Simulation summary

When a dilute Al solute in CoRu7 (P-6m2) is calculated with DFT-r2SCAN (remark: it replaces Ru), the E_sol at the solubility limit is 0.40 eV and the solute relaxation volume is 0.6 Å³ per solute atom. When the (001) B2CFe2Y2 surface (C2/m) (Y-terminated, with B beneath) is calculated with DFT-r2SCAN, the WF is 2.23 eV. When Ga on Hf's site next to La on Zr's site in HfZrO4 (Pc) (an ordered alloy) is calculated with DFT-r2SCAN, the metastable E(−1/−2) - E_VBM is 0.62 eV and the metastable E(−2/−3) - E_VBM is 4.70 eV. When the (11-1) Mn3O8Zn3 surface (C2/m) (terminated by half a layer of Zn, with Mn2O4 beneath, from the bulk band edges) is calculated with DFT-HSE06, the conduction band minimum below the vacuum level is 4.04 eV. When the (10-11) SiSrZn surface (P63/mmc) (terminated by half a layer of Sr, with Zn beneath) is calculated with DFT-r2SCAN, the surface energy per unit area is 1.01 J/m2. We ran r²SCAN with HSE06 band edges on a Li atom occupying a Cd lattice site (Li_Cd) in ordered Mg0.25Cd0.75O (P-43m) (Δμ at the growth limit of lowest defect ΔH_f) and found that its defect formation energy at mid-gap is 1.52 eV. When a F-on-O antisite defect (F_O) in FO3ScTe (Pnna) (Wyckoff site 8e at 0.06, 0.55, 0.59, growth conditions giving the lowest defect formation energy) is calculated with r²SCAN with HSE06 band edges, the defect formation energy at mid-gap is 0.61 eV. We ran DFT-HSE06 on a Cl atom occupying a S lattice site (Cl_S) in CaS4Sc2 (Pnma) (4c site (0.47, 0.25, 0.28)) and found that its E(+1/0) - E_VBM is 2.24 eV and its E_CBM - E(+1/0) is 0.03 eV. We ran DFT-r2SCAN on the (001) ordered W0.75Mo0.25 surface (Immm) (terminated by 2 W, with WMo beneath and, on the other side, WMo-terminated, with 2 W beneath) and found that its γ_avg is 3.40 J/m2 and its isotropic part of the mean tensile surface stress is 4.0 N/m. When the (101) Ge3W5 surface (I4/mcm) (W-terminated, with Ge beneath) is calculated with DFT-r2SCAN, the surface energy per unit area is 1.56 J/m2. When a Nb–C defect pair (Nb_Zr–C_O) in monoclinic O2Zr is calculated with DFT-HSE06 (remark: shallow levels aren't counted), the lowest stable charge state q_min is -2 e. We ran DFT-HSE06 on interstitial As diffusion in Ge (q = 0, unpaired electrons: 1) and found that its migration barrier in all three dimensions is 0.12 eV. We ran DD-RSH-CAM on an O vacancy (V_O) in ordered Ba0.5Ca0.5O (Pnma) (4c site (0.16, 0.25, 0.75)) (remark: further charges may be stable) and found that its E(+2/+1) - E_VBM is 3.28 eV, its E_CBM - E(+2/+1) is 2.38 eV, its E(+1/0) - E_VBM is 4.56 eV and its E_CBM - E(+1/0) is 1.10 eV. When P on S's site in NaBS2 (R-3c) (site 18e at 0.88 0 0.25) is calculated with r²SCAN with HSE06 band edges, the zero-phonon line (ZPL) for electron capture at q = 0 is 2.40 eV, the E_rel (e⁻ capture at q = 0) is 0.50 eV, the average vibrational quantum for electron capture by a centre of charge 0 is 70 meV, the lower limit on the Huang–Rhys factor for electron capture by a center of charge 0 is 7.2, the classical activation energy for non-radiative electron capture by a centre of charge 0 is 1.81 eV and the PL peak position for radiative electron capture by the 0 charge state is 1.90 eV. We ran DFT-r2SCAN on a random mixed crystal of SrxBa1−xNbO3 (x = 0.75) (Pm-3m) and found that its formation energy is -3.10 eV atom⁻¹. When H in an interstitial position (H_i) in As2Ga2O7Sr (R32) is calculated with r²SCAN with HSE06 band edges (remark: The perfect crystal gains by a distortion that a defect or a carrier set off in another calculation, so it is probably unstable at 0 K, and these numbers are for the undistorted form), the E(+1/−1) - E_VBM is 3.29 eV and the E_CBM - E(+1/−1) is 2.09 eV.